Formula & Space group & System & Method & Remark & Result \\
\hline
conversion of adsorbed CH$_2$CHCHCH$_2$ and adsorbed oxygen into adsorbed CH$_2$CHCHCH and adsorbed OH on Rh(100) & - & - & rev-vdW-DF2 & not checked against measurements & energy of reaction with all species adsorbed separately -0.02 eV \\
uncovered (110) face of molybdenum & - & band of the bend of SiH bonded to three Mo (the lower in wavenumber of 2 such; one mode per cell) at the reacting site after the step SiH3(NiPr2) → SiH3* + NiPr2*, simulation cell of 1.1 nm² & DFT (PBEsol) & not checked against measurements; the product may have lower forms & per-cell infrared absorption intensity for light polarized normal to the surface 1.5 km/mol \\
O-vacancy defect in an a-In-Zn-O film composition of In:Zn = 1:5 (atomic) & - & S5 (150-atom structural model) & DD-PBE0 + transition-state theory with r2SCAN prefactors & a learned potential made the glass; not checked against measurements & log₁₀(D₀ / cm² s⁻¹) for charge state +2, 100–400 °C -0.3 \\
monoclinic zirconium(IV) oxide & - & tellurium dopant on an oxygen site ($\mathrm{Te_{O}}$), charge +1, spin 1/2, on the O site with 3 Zr at a mean 2.09 Å, about C1 symmetry, nucleus: O with 4 Zr at 2.18 to 2.30 Å and 1 O at 2.51 Å, 2.88 Å from the atom with the most spin & r2SCAN on HSE06 geometries & this charge is never the stable one & atomic spin population (Voronoi partitioning) 0.054 electrons \\
elemental tantalum & Im$\bar{3}$m, no. 229 & randomly distributed substitutional Sn on Ta sites, c = 3.0/100 per lattice site & DFT (PBEsol) & - & density of states at the Fermi level 1.2 states/(eV atom) \\
*SiF$_3$N(CH$_3$)$_2$ decomposition to *N(CH$_3$)$_2$ + *SiF$_3$ over the Si-terminated (021) facet of ZrSi$_2$ (lattice constants c < a < b) & - & - & optB88-vdW//rev-vdW-DF2 & not checked against measurements & energy of reaction with all species adsorbed separately -1.08 eV \\
MgCp2 adsorbed on bare anatase TiO2(101) & - & adsorbed as the whole molecule, 0.86 per square nanometre & HSE06-D3//r2SCAN+rVV10 & not checked against measurements; partly dissociated, with a bond stretched by over 18% & electronic adsorption energy ΔE$_{ads}$, exothermic negative -1.71 eV \\
rutile SnO2 & P42/mnm & Al on Sn's site next to Al on Sn's site, charge 0, spin 1, about C1 symmetry, nucleus: Sn with 6 O at 2.02 to 2.23 Å, 3.74 Å from the atom with the most spin & r2SCAN on HSE06 geometries & the isotropic part lacks core polarization & isotropic ¹¹⁹Sn hyperfine coupling constant A$_{iso}$ 54.4 MHz; anisotropic ¹¹⁹Sn hyperfine coupling constant b (A∥ = a + 2b) 2.86 MHz \\
hydroxylated monoclinic HfO$_2$($\bar{1}$11) with terminal and bridging OH densities of 2.3 and 2.3 nm⁻² respectively & - & band of the bend of CH bonded to two C and Ru (mixed with the C-C stretch of CH bonded to two C and Ru; the 2nd highest in wavenumber of 4 such; 2 modes per cell) at the reacting site after the step O-H* + Ru(EtCp)(dmpd) → O-Ru(EtCp)* + Hdmpd (dmpd = 2,4-dimethylpentadienyl), simulation cell of 1.3 nm² & rev-vdW-DF2 & such values missed their lab check in r2SCAN+rVV10; the product may have lower forms & intensity-weighted mean harmonic frequency 1192 1/cm \\
amorphous In-Ga-O with In:Ga = 2:1 & - & O atom (bonded to 2 In and 1 Ga at 1.86 to 2.09 Å), pristine, quenched model 7 & r2SCAN meta-GGA & such values missed their lab check; a learned potential made the glass & ¹⁷O C_Q 5.21 MHz; asymmetry parameter η of the electric field gradient tensor 0.54 \\
wurtzite GaN & P63mc & Ca on Ga's site next to a vacancy of Ga, net spin 2 μB at charge +2 and 1 μB at charge +1 & HISS & the same atoms are lower as another defect; such values missed their lab check & luminescence band width at 0 K for capture of an electron by the defect with charge +2 0.43 eV \\
amorphous Ga-Zn-O with Ga:Zn = 1:2 & - & O vacancy holding one H (charge 0; as H on metal; the missing O was bonded to 1 Ga and 3 Zn; nearest metals Ga at 2.0 Å, Zn at 2.0 Å, Zn at 2.5 Å, Zn at 2.5 Å and Zn at 2.8 Å) & HSE06 on r2SCAN geometries & not checked against measurements; a learned potential made the glass; this form is never the stable one in HSE06 & standard deviation of the full EPR spectrum due to In, Ga and H hyperfine splittings 1.7 mT; standard deviation σ of the entire In, Ga and H hyperfine pattern in ESR after removing the nucleus with the largest contribution 0.8 mT; participation ratio (PR) of the spin density as a fraction of a roughly 160-atom cell 0.036 \\
gas-phase ligand exchange between ReCl$_5$ and Zn(C$_2$H$_5$)$_2$ to form Re(C$_2$H$_5$)Cl$_4$ and Zn(C$_2$H$_5$)Cl & - & - & transition-state theory with Eckart tunneling on r2SCAN-D4//ωB97X-D3(BJ) (ωB97X-V for some structures) & not checked against measurements; overstated, as the saddle lies below the reactants; strong spin-orbit coupling is left out & log10 k$_{HPL}$ at 100 °C (k in cm³/molecule/s) -12.6; log10 k$_{HPL}$ at 200 °C (k in cm³/molecule/s) -13.2; log10 k$_{HPL}$ at 300 °C (k in cm³/molecule/s) -13.6; log10 k$_{HPL}$ at 400 °C (k in cm³/molecule/s) -13.9 \\
amorphous phase of In-Ga-Zn-O with 1:2:1 cation stoichiometry & - & Ga atom (bonded to 4 O at 1.81 to 1.88 Å), pristine, quenched model 8 & r2SCAN meta-GGA & such values missed their lab check; a learned potential made the glass & C_Q(⁷¹Ga) 23.1 MHz; asymmetry parameter η of the electric field gradient tensor 0.64 \\
Si–O bond-breaking reaction between the F⁻ ion and Si(OH)F$_2$-OH under aqueous conditions & - & plus 3 explicit H2O, etchant conc. 1 M, proceeding associatively & LC-ωPBE-D3(BJ)/SMD//B3LYP-D4 & this method missed its lab check & Δ‡G at 25 °C (greatest increase from the reactants or any preceding local minimum) 78.7 kJ/mol; log10 k (Eyring, per bond, k in s⁻¹, 25 °C, 1 M etchant) -1.0 \\
ordered Hf$_{0.5}$Zr$_{0.5}$O$_2$ & Pc, no. 7 & lanthanum dopant on a zirconium site next to a tungsten dopant on a hafnium site ($\mathrm{La_{Zr}}$–$\mathrm{W_{Hf}}$), polar orthorhombic phase, Hf and Zr in alternate (001) planes, charge -3, spin 1, about C1 symmetry, nucleus: O with 2 Zr at 2.14 to 2.22 Å, 1 W at 2.21 Å and 1 Hf at 2.24 Å, 2.21 Å from the atom with the most spin & HSE06 hybrid DFT & - & atomic p spin population ρ$_p$ (PAW sphere) 0.017 electrons \\
tetragonal HfO$_2$:Sr,Mo (P42/nmc, 6.25% Sr and 6.25% Mo relative to all cations) & - & relaxed lattice parameters and positions (zero stress), one Hf$_{28}$Sr$_2$Mo$_2$O$_{64}$ SQS, no configurational averaging & DFT-LDA & not checked against measurements; the tetragonal cell is distorted, and is tetragonal only on average & computed band-gap energy (counting any defect levels) 2.1 eV \\
glassy Ga$_2$O$_3$ & - & Ga atom (bonded to 4 O; to 5 O without the defect; 2.10 Å from the defect) at an O vacancy (charge +2; the missing O was bonded to 3 Ga; nearest metals Ga at 1.7 Å, Ga at 2.1 Å, Ga at 2.8 Å, Ga at 3.1 Å and Ga at 3.6 Å) & HSE06 on r2SCAN geometries & such values missed their lab check; a learned potential made the glass; includes a lasting rearrangement of the glass & C_Q(⁷¹Ga) -13.7 MHz \\
one P atom on free-standing single-layer 1H-WSe$_2$ with an opposite-face Se divacancy of minimal separation & - & at its landing site & r2SCAN+rVV10 & - & wavenumber of the guest's highest vibration in the harmonic approximation (sheet immobilised) 377 1/cm; 2nd highest harmonic vibrational frequency of the guest (sheet fixed) 376 1/cm; 3rd highest harmonic normal-mode frequency of the guest with all host atoms frozen 370 1/cm \\
amorphous In-Ga-Zn oxide (In:Ga:Zn = 3:2:1) & - & Zn atom (bonded to 4 O; 2.84 Å from the defect) at an O vacancy holding two H (charge +2; as one H on metal and a hydroxyl; the missing O was bonded to 2 In and 1 Ga; nearest metals In at 2.0 Å, In at 2.1 Å, Ga at 2.8 Å, Ga at 3.0 Å and Ga at 3.4 Å) & LAK on r2SCAN geometries & such values missed their lab check; a learned potential made the glass; the sign means little, as η is near 1 & nuclear quadrupole coupling constant C_Q of ⁶⁷Zn 22.9 MHz \\
AlN(10-10), with one F on each top Al and one H on each top N & - & Mo atom (bonded to 2 O and 2 Cl, and to 2 F of the surface) of intact adsorbed MoO2Cl2, areal coverage of 1.08 per square nanometer & HSE06 ΔSCF on r2SCAN+rVV10 geometries & not checked against measurements; less sure for a transition metal in a compound & Mo 3d5/2 binding energy shift with respect to Mo bound to 2 O and 2 Cl atoms in gaseous MoO$_2$Cl$_2$ -1.09 eV \\
a shorted capacitor of polar (Pca21) Hf0.5Zr0.5O2 (001) between V-ended VN(111) electrodes & - & 8 cation planes thick, ordered alloy, rock-salt VN strained to fit the film, abrupt single-domain model, polarization counted from cubic fluorite, polarized from bottom to top, with one O moved from the film's outermost layer into the electrode at the bottom interface, one per 79 Å², neutral cell, planes counted from the interface that the polarization points away from & r2SCAN+rVV10 & not checked against measurements; an electrode reconstructed; the defect may be spread over several sites & mean cation Bader charge q$_{Bader}$ in cation plane 7 2.66 e; mean cation Bader charge q$_{Bader}$ in cation plane 8 2.16 e \\
low-cristobalite SiO$_2$ (101) facet terminated by single silanols at 4.9/nm² & - & O atom (in CH3O3Zn; bonded to C, O and Zn) of the adsorbed product of the step O-ZnMe* + O3 → O-Zn(OOOMe)* (earlier: ZnMe2 binds at O-H and loses Me as CH4), areal coverage of 0.61 per square nanometer & r2SCAN on r2SCAN+rVV10 geometries & the product may have lower forms; less sure, as electrons probably drifted into a level that the hole pulls down & QTAIM charge of O in the presence of the core hole, including the hole's charge -0.38 e; increase in the adsorbate's Bader electron population with the core hole (an overestimate of the charge transfer) 0.15 \\
amorphous phase of In-Ga-Zn-O with 4:2:3 cation stoichiometry & - & Zn atom (bonded to 4 O; 3.96 Å from the defect) at an O vacancy with one H 2.7 Å away (charge -1; as H on metal; the missing O was bonded to 1 In, 1 Ga and 1 Zn; the metals nearest to the vacant site are Zn at 1.8 Å, In at 1.8 Å, In at 2.8 Å, In at 2.9 Å and Ga at 3.1 Å) & LAK on r2SCAN geometries & such values missed their lab check; a learned potential made the glass; metals trap two of the electrons, and in HSE06 such forms are almost never as stable as charge +1 & nuclear quadrupole coupling constant C_Q of ⁶⁷Zn 16.2 MHz \\
polar orthorhombic (Pca21) Hf0.5Zr0.5O2 with Al on 6.25% of the cation sites, Ti on 3.12% of the cation sites and compensating vacancies on 1.56% of the O sites & - & stress-free, one quasi-random Zr15Hf14Al2TiO63 cell, uniform polarization reversal through the tetragonal structure & r2SCAN meta-GGA & the same calculation in r2SCAN+rVV10 missed its lab check; the tetragonal structure is distorted; real films switch at far lower fields & intrinsic coercive field from max. dE/dP along the path, forward switching 13.5 MV/cm; theoretical intrinsic coercivity from the steepest slope of the polarization-reversal path, backward 5.6 MV/cm \\
TiSi & Pnma & Fe migration by the vacancy mechanism, on Ti's site, paired with a vacancy of Ti, axes b < c < a & PBEsol on r2SCAN geometries & not checked against measurements; activation energies built on it missed their lab check & migration energy along [010] 3.22 eV; upper limit on the migration energy for diffusion in all three dimensions 3.72 eV; energy of the highest solute–vacancy exchange transition state above the lowest-energy solute–vacancy pair 2.60 eV \\
CH4 adsorbed on Si-terminated PtSi(011) (axes b < a < c) precovered with 3.8 CH3 per nm² & - & 1.58 nm² cell & rev-vdW-DF2 & this method missed its lab check on clean surfaces & adsorbate binding energy (negative = attractive) -0.17 eV; adsorption energy relative to that on the clean surface (positive = destabilized) -0.03 eV \\
near-interface N dangling bond back-bonded to two Ga and one Al for SiO$_2$ on polar Al$_{0.25}$Ga$_{0.75}$N faces & - & 0.8 Å into the Al0.25Ga0.75N from interface 2, the N face, (000-1), of Al0.25Ga0.75N against SiO2, total charge 0, reaction: N-H + H′2 → N-H′ + HH′ & r2SCAN meta-GGA & one path at one site in one model; not checked against measurements & ΔE$_{IS}$ relative to a lone neutral passivated DB and H$_2$ gas -0.03 eV; energy at the top of the reaction barrier, taking the isolated uncharged passivated site plus H$_2$ in vacuum as zero 2.14 eV; final-state energy E$_{FS}$ measured from the neutral passivated site and gas-phase H$_2$ at infinite separation -0.03 eV \\
the reaction Co(tmeda)Cl2* → Co(CH3N(CH3)CH2CHN(CH3)CH3)Cl2* + H* on Si-terminated CoSi2(111) precovered with 8.1 Cl per nm² & - & 1.49 nm² cell, tmeda: tetramethylethylenediamine & harmonic transition-state theory on r2SCAN+rVV10//rev-vdW-DF2 & the same calculation in rev-vdW-DF2 missed its lab check on clean surfaces' barriers; the barrier may be far too high, as the path may not begin at the reactant's lowest pose; the surface itself rearranges; may be too fast, as any rise to the separated fragments isn't counted & log10 of the reactive sticking coefficient at 300 °C, neglecting site blocking by the layer -18.5 \\
SF$_6$ adsorbed on the clean β-Si$_3$N$_4$(0001) surface & - & adsorbed as the whole molecule, 0.67 per square nanometre & r2SCAN+rVV10 & the surface is metastable, as it has a lower form; at best metastable, as a reacted form is lower in r2SCAN+rVV10 & deformation energy of the substrate 0.09 eV; deformation energy of the adsorbate 0.28 eV; adsorbate-slab interaction energy, excluding deformation energies -0.82 eV; ΔE$_c$,nl on adsorption (nonlocal dispersion term) -0.26 eV \\
reaction Ru(C6H6)(tmm)* → Ru(C6H6)* + tmm* on Ru(0001) precovered with 10.1 H per nm² & - & 1.59 nm² cell, tmm: trimethylenemethane & harmonic transition-state theory on r2SCAN+rVV10//rev-vdW-DF2 & the same calculation in rev-vdW-DF2 missed its lab check on clean surfaces' barriers; the barrier may be too high, as the path starts above the reactants' lowest state; the search may have missed a lower arrangement of the layer; the path may rise further; only an estimate, as no saddle converged; may be too fast, as any rise to the separated fragments isn't counted & log10(k$_f$/s⁻¹) at 200 °C 3.2; log10(k$_f$/s⁻¹) at 300 °C 4.9; log10(k$_f$/s⁻¹) at 400 °C 6.1 \\
iridium monosilicide & Pnma, no. 62 & iodine in an interstitial position ($\mathrm{I_{i}}$), I on the Si site with the host atom pushed off it, p(HI) = p(H$_2$) = 1 bar, assuming no compound formation & r2SCAN meta-GGA & not checked against measurements; the lowest interstitial has a host atom off its site, which may take a high barrier to reach; the small cell strains the interstitial, raising its energy & log₁₀ solubility of I (I/host atomic ratio) at 100 °C -86.1; log₁₀ solubility of I (I/host atomic ratio) at 400 °C -50.1; log₁₀ solubility of I (I/host atomic ratio) at 800 °C -33.3 \\